Simulation summary

Q: What does r²SCAN give for Mg GB diffusion in fcc Rh (along the Σ7 (321)[1̄11] symmetric tilt GB) (remark: this method missed its lab check)?
A: The diffusion barrier of the Mg_RhV_Rh pair along [1̄11] is 1.25 eV, the diffusion barrier of the Mg_RhV_Rh pair along [14̄5] is 1.59 eV, the Mg interstitial(cy) migration barrier along [1̄11] is 1.55 eV and the Mg interstitial(cy) migration barrier along [14̄5] is 1.55 eV.

Q: What does HSE06 on r²SCAN geometries give for an O atom (bonded to 4 Zn; 2.00 Å from the defect) at interstitial H (charge -1; as a hydroxyl; nearest metals Zn at 2.2 Å, In at 2.5 Å, Zn at 2.5 Å, Zn at 2.6 Å and Zn at 2.7 Å) in a-InZnO (In:Zn = 1:2) (remark: such values missed their lab check; a learned potential made the glass; it may ionize in a larger cell; metals trap two of the electrons, and in HSE06 such forms are almost never as stable as charge +1; includes a lasting rearrangement of the glass)?
A: The ¹⁷O quadrupole coupling constant (C_Q) is -3.17 MHz.

Q: What does DD-PBE0 on HSE06 geometries give for Ag on the Sn site (Ag_Sn) in rutile SnO₂ (#136) (charge 0, spin 1/2, about C2h symmetry, nucleus: Ag with 6 O at 2.02 to 2.17 Å, part of the defect and with the most spin)?
A: The atomic spin population (Voronoi partitioning) is 0.340 electrons.

Task: estimate the HSE06 result for a Si dangling bond (backed by three O) with added F near the interface of nitrided SiO2 on Si(110) (6.1 Å into the amorphous SiO2 from interface 1) (remark: one site in one model; shallow levels aren't counted; a lower structure may be missing).
Answer: single stable charge state over the full range of E_F in the Si gap 0.00 e

Task: estimate the r²SCAN result for an O atom (bonded to 3 In; 2.62 Å from the defect) at interstitial H (charge -1; as H on metal; nearest metals In at 1.8 Å, In at 1.9 Å, In at 2.8 Å, Ga at 3.1 Å and In at 3.5 Å) in amorphous phase of In-Ga-Zn-O with 5:1:6 cation stoichiometry (remark: not checked against measurements; a learned potential made the glass; usually not the lowest form at this charge; includes a lasting rearrangement of the glass; without the cell's charged background, about 0.2 eV higher per unit of positive charge; with the core hole its sign may differ).
Answer: initial-state ΔBE(O 1s) vs. the O mean in the defect-free film -0.82 eV and O 1s binding energy shift in the initial-state approximation, relative to the same atom without the defect -0.23 eV

Task: estimate the HSE06 on r²SCAN geometries result for sulfur-doped c-BN (F-43m) (S on 6.25% of N sites, 5.3×10²¹ S atoms per cm³) (periodic dopants in charge state q = 0, undoped lattice parameters from r2SCAN, w/o SOC) (remark: this method missed its lab check).
Answer: electron Drude effective mass 0.478 mₑ and intraband plasma frequency 3.92 eV

Task: estimate the HSE06 (relaxed in HSE06) + transition-state theory with r²SCAN prefactors result for an O vacancy occupied by two H in amorphous In-Ga oxide with In:Ga = 1:1 (site-averaged value) (remark: a learned potential made the glass; not checked against measurements).
Answer: log10 of the per-second rate, lowest barrier, for 2 M–H → M–H + hydroxyl at charge 0 and 100 °C -3.2 and log10 of the per-second rate, lowest barrier, for 2 M–H → M–H + hydroxyl at charge 0 and 250 °C 1.4

Task: estimate the HSE06 result for interstitial O near the interface of amorphous Al2O3 on amorphous In3GaZn2O8 (2.4 Å into the amorphous In3GaZn2O8 from interface 1, bonded to 2 Ga + 1 O at charge +2, bonded to 2 Ga + 1 Zn at charge -2) (remark: one site in one model; the glass itself may hold the carrier; the defect moves or rebonds away from this site; not converged with the cell's size; its depth differs with its charge; this method missed its lab check; includes rebonding).
Answer: offset ΔQ of the potential energy minima in the configuration coordinate diagram, 0/-2 29.1 amu^½ Å

Q: What does r²SCAN give for a Ga atom (bonded to 4 O; 3.62 Å from the defect) at an O vacancy (charge +2; the missing O was bonded to 2 Ga and 1 Zn; nearest metals Ga at 1.9 Å, Zn at 2.2 Å, Zn at 3.3 Å, Zn at 3.5 Å and Zn at 3.5 Å) in a-GaZnO (Ga:Zn = 1:5) (remark: such values missed their lab check; a learned potential made the glass; includes a lasting rearrangement of the glass)?
A: The ⁷¹Ga NMR quadrupolar coupling parameter C_Q is 18.5 MHz and the EFG tensor asymmetry is 0.45.

Q: What does ωB97X-D3(BJ) give for the gas-phase reaction Mo(CH2CHCH2)Cp(CO)2 + SiH(CH₃)₃ → MoHCp(CO)2 + Si(CH₂CHCH₂)(CH₃)₃?
A: The 298 K reaction entropy at 1 bar is 44.1 J/(mol K) and the zero-point vibrational energy contribution to the heat of reaction is -7.3 kJ/mol.

Q: What does PBEsol ΔSCF on r²SCAN+rVV10 geometries give for a C atom (in a molecule with no bond to the surface; bonded to H and 2 C; one of 2 alike) of intact adsorbed Ni(acac)2 on SiO₂(101) (α-cristobalite, single SiOH: 4.9 nm⁻²) (surface coverage 0.61 nm⁻²) (remark: not checked against measurements)?
A: The core-level C 1s binding-energy shift (relative to C bonded to H and 2 C in gaseous Ni(acac)2) is 0.48 eV.

Q: What does TASK give for an O vacancy near an interface of the Al₂O₃/SiO₂/Si(001) stack (lower Si(001)/a-SiO₂ interface (interface 4), 1.4 Å into the a-SiO₂, site bonded to 2 Si) (remark: one site in one model; includes a wider rearrangement of the stack; the same calculation in HSE06 missed its lab check)?
A: The effective electron correlation energy, U_eff, of the defect in charge state +1 is -1.49 eV.